Simulation summary

When TaSi5C6 (space group P3m1) is calculated with GFN1-xTB (tight binding), the volume is 11.7 Å³/atom.
When LiBaOH (space group P4/nmm) is calculated with mBEEF, the volume is 14.7 Å³/atom.
We ran r²SCAN on Ga2AlP3 (space group I-4m2) and found that its volume is 20.3 Å³/atom.
We ran PBEsol on Pb6CdSe7 (space group I4/mmm) and found that its volume is 27.6 Å³/atom.
We ran r2SCAN+D3(BJ)-ATM on Ga5As4Sb (space group I-4m2) and found that its volume is 23.6 Å³/atom.
When Pb6ZnS2Se5 (space group R3m) is calculated with PET-OMAD-S (machine-learned potential), the volume is 33.2 Å³/atom.
When Pb4SeS2Te (space group Cmmm) is calculated with LDA, the volume is 27.1 Å³/atom.
When HgSbOSe (space group C2) is calculated with LDA, the volume is 20.0 Å³/atom.